Simulation summary

AgSiTeO6 [#15], (001) surface plane, terminated by half a layer of Ag over 3 O by r2SCAN meta-GGA => site-projected magnetic moment of the outermost Ag atoms 0.04 Bohr magnetons
Ir6MnW [#123], (100) surface plane, terminated by half a layer of MnIr over 2 Ir by r2SCAN meta-GGA => mean in-plane tensile surface stress 3.0 N/m
zircon-type YPO4, O vacancy (VO) by HSE06 hybrid DFT (remark: further charges may be stable) => (0/+2) thermodynamic transition level above the valence band edge 2.96 eV, (0/+2) thermodynamic transition level below the conduction band edge 4.86 eV, acceptor ionization energy (-1/0) 6.95 eV, (-1/0) thermodynamic transition level below the conduction band edge 0.87 eV
monoclinic ZrO2 [#14], vacancy–Si defect pair (VO–SiZr) by r2SCAN meta-GGA => (0/+2) thermodynamic transition level above the valence band edge 3.32 eV, acceptor ionization energy (-1/0) 3.69 eV, (-2/-1) thermodynamic transition level above the valence band edge 4.22 eV
Ga2Li3 [#166], (0001) surface plane, terminated by Li over Li and Ga and, on the other side, terminated by Li over Ga by r2SCAN meta-GGA => average surface formation energy 0.66 J m⁻², half the trace of the mean surface stress tensor (tensile positive) 0.6 N/m
cinnabar-type HgTe, (10-10) surface plane, terminated by Te over Hg, from the bulk band edges by HSE06 hybrid DFT => VBM depth below vacuum 5.10 eV; vs measured: HgTe (F-43m): ionisation energy 5.5 eV (photoelectric threshold)
YZnAsO [P4/nmm], As vacancy, in the growth that favours it most by r2SCAN with HSE06 band edges (remark: further charges may be stable) => ΔHf (EF = E_VBM + Eg/2) 1.32 eV
AuLa5Se4 [#71], (001) surface plane, terminated by LaSe over LaAu by r2SCAN+rVV10 => work function 2.72 eV
TiSnO4 [Cm], Ti on Sn's site, site 2a at 0.68 0 0.15, in the growth that favours it most by r2SCAN with HSE06 band edges (remark: further charges may be stable) => E_form at the VBM (q = 0) 0.00 eV
Si2ON2 [#36], antisite N on the Si sublattice (NSi) by HSE06 hybrid DFT => ZPL position for hole capture by a center of charge -1 3.30 eV, Franck–Condon relaxation energy on hole trapping by the -1 charge state 2.03 eV, ⟨ħω⟩ (h⁺ capture, initial q = -1) 57 meV, classical hole capture barrier (q = -1) 0.20 eV, emission peak energy for radiative hole capture in charge state -1 1.27 eV, emission FWHM at 300 K for hole capture in charge state -1 0.90 eV
beta-Si3N4, vacancy–C defect pair (VSi–CSi) by PBE0 (remark: C_Si–v_Si(+2) can rearrange into a lower defect; the host may rearrange around C_Si–v_Si(+2); C_Si–v_Si(+1) can rearrange into a lower defect; the host may rearrange around C_Si–v_Si(+1); C_Si–v_Si can rearrange into a lower defect) => (+1/+2) thermodynamic transition level above the valence band edge 0.50 eV
CdTe [P6422], self-trapped hole by r2SCAN+rVV10 (remark: no self-trapped carrier was found) => trapping energy 0.00 eV
h-BN, vacancy–C defect pair (VN–CB) by PBE0 (remark: C_B–v_N can rearrange into a lower defect) => (+1/+2) thermodynamic transition level above the valence band edge 1.39 eV, (0/+1) thermodynamic transition level above the valence band edge 2.77 eV, (-2/0) thermodynamic transition level above the valence band edge 4.29 eV
NiAg2Ba2O2Se2 [#139], (103) surface plane, terminated by half a layer of OSe2 over BaAg by r2SCAN meta-GGA => site-projected magnetic moment of the outermost Ni atoms 1.37 Bohr magnetons
LaF3 [#185], (11-20) surface plane, terminated by half a layer of F over F by r2SCAN meta-GGA => surface energy γ 0.64 J m⁻²
ordered Mg0.5Hg0.5Te [#160], (01-18) surface plane, terminated by HgTe (out of MgHgTe2) over MgHgTe2, from the bulk band edges by HSE06 hybrid DFT => CBM depth below vacuum 4.78 eV
Zr2NbTe6 [C2/m] by r2SCAN+rVV10 => E_exfol 20.1 meV/Å², energy of exfoliation 87 meV/atom, E_exf (lower-energy stacking) 23.5 meV/Å², density of states D(EF) of the free-standing layer 0.40 per eV per atom, monolayer WF 4.92 eV
Ga2FeSe4 [#82], (001) surface plane, terminated by half a layer of Ga over 2 Se by r2SCAN meta-GGA => Δz of surface Ga (positive away from the slab center) 0.17 Å
ordered ZnSe0.75S0.25 [#160], F at the S position (FS), in the growth limit that most favours this defect by r2SCAN with HSE06 band edges => E_form at the VBM (q = +1) -0.17 eV, E_form at the VBM (q = -1) 3.55 eV
delafossite ScCuO2 [#166], (01-15) surface plane, terminated by half a layer of ScO2 over Cu, from the bulk band edges by r2SCAN meta-GGA => VBM depth below vacuum 5.30 eV
BaAg2O2 [I41/amd], Ag vacancy by r2SCAN with HSE06 band edges => zero-phonon line (ZPL) for electron capture at q = 0 2.59 eV, lattice relaxation energy for electron capture by the 0 charge state 0.46 eV, average phonon energy for electron capture in charge state 0 38 meV, lower bound on the Huang–Rhys factor S for electron capture in charge state 0 12.3, classical CC-diagram barrier to nonradiative electron trapping by a defect of charge 0 2.46 eV, peak photon energy emitted if electron capture by the 0 charge state is radiative 2.13 eV
GaFeCaO4 [#63], (010) surface plane, terminated by half a layer of O over FeGa, from the bulk band edges by HSE06 hybrid DFT => CBM depth below vacuum 4.68 eV
Ta2Si [#62], (210) surface plane, terminated by Si over Ta by r2SCAN meta-GGA => mean in-plane tensile surface stress 2.9 N/m
K3BAs2 [#15], K vacancy (VK), Wyck. 4e, frac. coords [0, 0.15, 0.25] by HSE06 hybrid DFT (remark: further charges may be stable) => acceptor ionization energy (-1/0) 0.23 eV, (-1/0) thermodynamic transition level below the conduction band edge 1.88 eV